DFT results

In2GaAs3 (C2/m), -1% biaxial strain in the (001) plane / DFT (PBEsol) / density of states N(E) averaged over approximately EF ± 0.4 eV 0.329 states/eV per atom / strain energy 2.272 meV per atom / avg. in-plane stress (+ = tension) -1.703 GPa